First-principles data

crystal & space group & system & theory & result \\
\hline
ordered Sn0.5Ge0.5 & P63/mmc & - & WC & atomic volume 24 Å3/atom \\
MoVSe2Te2 & P3m1 & - & r2SCAN+rVV10 & average DOS within approximately ±0.2 eV of the Fermi level 0.114 states/eV per atom; DOS spin polarization near E_F 9.83 %; largest local spin magnetic moment μ_spin 1.132 μB \\
Ti2MgO4 spinel & Fd-3m & (001) biaxial strain, ε = -1.6% & GGA-PBE & atomic volume 11 Å3/atom \\
Au-Cu-Sn compound Au3CuSn4 & P2/m & - & PET-MAD-S 1.6 (machine-learned potential) & ΔH_f -0.1 eV atom⁻¹ \\